Calculated properties

formula  symmetry  system  theory  remark  result
low-cristobalite SiO2(101) (single-silanol coverage: 4.9 nm⁻²)  -  band of the O-H stretch of hydrogen-bonded OH bonded to Si (the higher in wavenumber of 2 such; one mode per cell) at the reacting site after the step O-H* + Mo(NtBu)2(NMe2)2 → O-Mo(NtBu)2(NMe2)* + HNMe2, supercell cross-section 1.6 nm²  PBEsol  not checked against measurements; the product may have lower forms; rough, from few k-points  integrated IR absorption intensity per cell, summed over both in-plane polarisations 750 km/mol
4H-SiC  P63mc  Cu on Si's site, 4H polytype, charge 0, spin 3/2, on the hexagonal site of Si, about C3v symmetry, nucleus: Cu with 4 C at 2.01 to 2.02 Å, part of the defect and with the most spin  PBEsol on HSE06 geometries  transition-metal guests' couplings missed their lab check; the orbital term is left out, and may be large  axial hyperfine parameter b of copper-63 (A∥ = a_iso + 2b) -0.44 MHz
InGaZnO4  P2/m, No. 10  complex of an oxygen vacancy defect and a magnesium-on-zinc substitution (VO–MgZn), ordered cations, at the O site with nearest neighbours 3 In + 1 Zn (d_avg = 2.12 Å), spin moment 0 μB in the +2 charge state and 1 μB in the +1 charge state  HISS  one charge is never the lowest (negative U); the pair isn't bound at some charges; from an extrapolated curve; such barriers missed their lab check, and real ones can be far lower  classical barrier to electron trapping by the defect in charge state +2, from configuration-coordinate curves 0.02 eV; electron capture barrier from Marcus theory (initial charge state +2) 0.03 eV; Marcus barrier for hole capture in charge state +1 1.18 eV
gas-phase protolysis Ru(EtCp)2 + N2H4 → Ru(NH2NH)(EtCp) + EtCpH  -  EtCpH: 1-ethylcyclopentadiene  transition-state theory with Eckart tunneling on ωB97M-V//ωB97X-D3(BJ)  this method missed its lab check on rates; part of the path wasn't followed, so the barrier may be higher  log10 k_HPL at 100 °C (k in cm³/molecule/s) -43.6; log10 k_HPL at 200 °C (k in cm³/molecule/s) -37.5; log10 k_HPL at 300 °C (k in cm³/molecule/s) -33.6; log10 k_HPL at 400 °C (k in cm³/molecule/s) -30.7
reaction TiCpCl3(g) + 7/2 SiH4(g) → TiSi2(s) + 3/2 SiCl2(g) + 5/2 C2H4(g) + 9/2 H2(g)  -  -  r²SCAN+rVV10//rev-vdW-DF2  this method missed its lab check, putting depositions too far uphill  reaction energy from total electronic energies 3.07 eV; ΔrG at 200 °C, pi = 1 bar for every gas 0.57 eV; ΔrG at 300 °C, pi = 1 bar for every gas 0.04 eV; ΔrG at 400 °C, pi = 1 bar for every gas -0.49 eV
a regular Al-O bond near the interface of Al2O3 on As-terminated In0.5Ga0.5As(001)  -  1.0 Å into the amorphous Al2O3 from interface 1, the upper As-terminated (001) face of In0.5Ga0.5As against Al2O3, total charge 0, reaction: Al-O + HF → Al-F + H-O  r²SCAN + transition-state theory with a kT/h prefactor  one path at one site in one model; the bonds that change differ from those named; not checked against measurements  common logarithm of the forward rate coefficient in s⁻¹, with zero-point correction, at 125 °C -0.1; common logarithm of the forward rate coefficient in s⁻¹, with zero-point correction, at 400 °C 5.4; log10 kr (s⁻¹, ZPE-corrected, T = 125 °C) 3.8; log10 kr (s⁻¹, ZPE-corrected, T = 400 °C) 7.7
gas-phase reaction SiBr3N(CH3)2 → SiBr3NCH3 + CH3  -  -  ωB97M(2)//PBE0-D3(BJ)  -  ΔrH(298 K) 371.0 kJ mol⁻¹
amorphous SiO2 with a monoclinic HfO2(001) overlayer  -  Hf atom (bonded to 6 O at 1.92 to 2.20 Å; 5.3 Å from the defect's centre; 1.2 Å into the monoclinic HfO2 from the interface) at interstitial H (charge +1; 1.5 Å into the amorphous SiO2 from the interface) in a stack  PBEsol ΔSCF on HSE06 geometries  atoms' shifts narrowly missed their lab check; one small model of the interface; the frozen core made Hf's shifts 21% too large in test molecules  XPS binding-energy shift of Hf 4f from the same atom's defect-free value 0.22 eV; Hf 4f binding-energy shift excluding final-state screening, vs. the same atom with no defect 0.22 eV; final-state contribution to the Hf 4f core-level shift relative to the same atom without the defect 0.00 eV
the aqueous oxidation of the In-P bond of In(OH)2(H2O)-PH2 (a cluster model of InP) by H2O2 with H3O⁺  -  3 further explicit waters, etchant at 1 mol/L, its parts already together, multistep oxidation  LC-ωPBE-D3(BJ)/SMD//B3LYP-D4  this method missed its lab check; includes the metal's uptake of water; the metal may hold too few waters  free energy of the In–P bond-breaking transition state TS4 relative to the isolated reactants at 25 °C -339.0 kJ mol⁻¹; G_rel of the product complex (25 °C, reference: infinitely separated reactants) -383.4 kJ mol⁻¹
aqueous oxidation of the Si-H bond of Si-H at a corner of a ten-atom cage cut from silicon and capped with H, as on a (111) face (a cluster model of silicon) by H2O2  -  extra explicit H2O: 3, etchant: 1 mol/L, reaction type: multistep oxidation  LC-ωPBE-D3(BJ)/SMD//B3LYP-D4  this method missed its lab check; the change with temperature is unreliable  log10 of the reaction rate per bond in 1/s from the Eyring equation at 80 °C with 1 M etchant -13.5
OH-terminated m-ZrO2(-111) (4.5 bridging OH nm⁻²)  -  N atom (in C6H4N3; bonded to N and C, and to Zr of the surface) of reacted benzotriazole (split into C6H4N3 (on Zr) and H (on O)), coverage 0.75 × 10¹⁴ cm⁻²  r²SCAN ΔSCF on r²SCAN+rVV10 geometries  its lab check passed, but had no case like this; other products may be lower  N 1s core-level binding energy (CLBE, from the surface's pre-adsorption vacuum level, aligned to one measured peak) 404.13 eV
sinoite (Si2N2O)  -  oxygen divacancy (VO–VO), charge +1, spin 1/2, about Cs symmetry, nucleus: N with 3 Si at 1.70 to 1.75 Å, 1.7 Å from the atom with the most spin, mean of 2 alike  r²SCAN on HSE06 geometries  this charge is never the stable one  CQ(¹⁴N) -2.11 MHz; atomic spin population (Voronoi partitioning) 0.056 electrons
cubic AlSb  -  boron-on-aluminum substitution (BAl), electrically neutral  PBEsol (partly with r²SCAN force constants) + T-matrix and Boltzmann transport  the same calculation in r2SCAN missed its lab check  lattice contribution to the thermal conductivity at room temperature with 1 × 10¹⁷ defects per cm³ 40.7 W/m-K; lattice thermal conductivity κL (300 K, 1e18 defects/cm³) 40.5 W/m-K; lattice thermal conductivity κl (300 K, 1e19 defects/cm³) 38.1 W/m-K; 300 K lattice thermal conductivity at a defect density of 1E20 cm-3 27.7 W/m-K; kL (300 K, defect conc. 1e21 cm⁻³) 13.2 W/m-K
F at the W(110)/TiN(111) coincidence interface with N-terminated TiN  -  on the highest-compression W site, 1 solute per 0.99 nm², 14:13 surface-cell ratio, 0.8° in-plane rotation, TiN under 0.8% and -2.2% strain  r2SCAN  not checked against measurements; an idealized interface, with no sites tried inside the TiN; the solute relaxes over 1 Å off that site  segregation energy from substitutional solution in bulk tungsten (negative when the solute is bound) -2.62 eV
amorphous Al2O3 with 7.2 OH/nm²  -  reaction O-[C3H9Si]* + Mo(NtBu)2(NMe2)2 → O-Mo(NtBu)2(NMe2)* + [C3H9Si]NMe2 (Mo(NtBu)2(NMe2)2 = bis(tert-butylimido)bis(dimethylamido)molybdenum) at a full inhibitor layer of (dimethylamino)trimethylsilane (bound by SiMe3(NMe2) + H* → SiC3H9* + C2H7N; 2.7 per nm²), less one molecule per cell,, surface cell area 1.11 nm², p = 10 Pa  transition-state theory on r²SCAN+rVV10  not checked against measurements; crowded by its periodic images; one patch of a glass that a learned potential made; the slab has a lower form; with estimated vibrations  lg(A/s⁻¹) for the forward reaction of the adsorbed reactant, T = 250 °C 10.2; log10(k/s⁻¹) from the adsorbed state at 250 °C -5.8
isolated neutral Mn–I diatomic system  -  ΔE = E_pair − ΣE_atom, lowest electronic state identified  scalar-relativistic MP2  not checked against measurements  interaction energy at a separation of 2.2 Å -1.486 eV